First-principles data

## SnZnCu$_2$Te$_3$Se (Cm)
DFT (r2SCAN) results
bulk modulus B$_0$: 54 GPa

## La3Pt4In7 (C2/m)
Meep, on r2SCAN results
contrast for dense lines and spaces on the mask: 93.7 %
mask-induced best-focus difference between two pitches: 10.4 nm

## ZnErCsTe$_3$ (Cmcm)
r2SCAN+rVV10 results
remark: 4f moments left out
magnetization M: 0.0 μ_B/atom

## TaZrN (P4/nmm)
DFT (r2SCAN) results
volume: 14 Å³/atom